Calculated properties

Compound & Space group & System & Theory & Conduction band minimum below the vacuum level [eV] \\
\hline
monoclinic Ga2S3 & Cc & (010) surface, 9.8 Å film & HSE06@PBE & 4.13 \\